Simulation summary

r2SCAN gives cubic Ti3TaN (Pm-3m, no. 221) an interband ε2 (0.5 eV) of 23, an interband ε2 (0.75 eV) of 37, an interband ε2 (1 eV) of 34, an interband ε2 (1.25 eV) of 36, an interband ε2 (1.5 eV) of 34 and an interband ε2 (2 eV) of 22.
r2SCAN predicts that orthorhombic FeCoAl12 (Amm2, no. 38) has an interband ε2 (0.5 eV) of 95, an interband ε2 (0.75 eV) of 60, an interband ε2 (1 eV) of 49, an interband ε2 (1.25 eV) of 49, an interband ε2 (1.5 eV) of 51 and an interband ε2 (2 eV) of 40.
r2SCAN predicts that Ca2Rh2Sn (P4/mbm) has an interband ε2 (0.5 eV) of 43, an interband ε2 (0.75 eV) of 23, an interband ε2 (1 eV) of 19, an interband ε2 (1.25 eV) of 22, an interband ε2 (1.5 eV) of 19 and an interband ε2 (2 eV) of 15.
r2SCAN gives orthorhombic Ru2ZnSi (Cmcm, no. 63) an interband ε2 (3 eV) of 12 and an interband ε2 (5 eV) of 8.3.
r2SCAN predicts that rhombohedral YSc3Ni4 (R-3m, no. 166) has an interband ε2 (0.5 eV) of 71, an interband ε2 (0.75 eV) of 29, an interband ε2 (1 eV) of 23, an interband ε2 (1.25 eV) of 15, an interband ε2 (1.5 eV) of 10 and an interband ε2 (2 eV) of 8.2.
r2SCAN gives orthorhombic La3Ni2Sn7 (Cmmm, no. 65) an interband ε2 (3 eV) of 16 and an interband ε2 (5 eV) of 8.1.
r2SCAN gives cubic Ti7NbN8 (Fm-3m, no. 225) an interband ε2 (0.5 eV) of 51, an interband ε2 (0.75 eV) of 19, an interband ε2 (1 eV) of 8.7, an interband ε2 (1.25 eV) of 5.7, an interband ε2 (1.5 eV) of 3.4 and an interband ε2 (2 eV) of 1.8.
r2SCAN gives rhombohedral PdAu2Sn3 (R-3c, no. 167) an interband ε2 (0.5 eV) of 41, an interband ε2 (0.75 eV) of 49, an interband ε2 (1 eV) of 52, an interband ε2 (1.25 eV) of 39, an interband ε2 (1.5 eV) of 35 and an interband ε2 (2 eV) of 22.
r2SCAN predicts that La8AuIn2 (C2/m) has an interband ε2 (3 eV) of 9.9 and an interband ε2 (5 eV) of 4.8.
r2SCAN gives cubic TaCo4Ir (F-43m, no. 216) an interband ε2 (0.5 eV) of 116, an interband ε2 (0.75 eV) of 77, an interband ε2 (1 eV) of 60, an interband ε2 (1.25 eV) of 40, an interband ε2 (1.5 eV) of 33 and an interband ε2 (2 eV) of 20.
r2SCAN gives cubic SrLaAl4 (F-43m, no. 216) an interband ε2 (3 eV) of 13 and an interband ε2 (5 eV) of 7.2.
r2SCAN gives cubic ScCoIrAl (F-43m, no. 216) an interband ε2 (0.5 eV) of 44, an interband ε2 (0.75 eV) of 60, an interband ε2 (1 eV) of 53, an interband ε2 (1.25 eV) of 48, an interband ε2 (1.5 eV) of 32 and an interband ε2 (2 eV) of 13.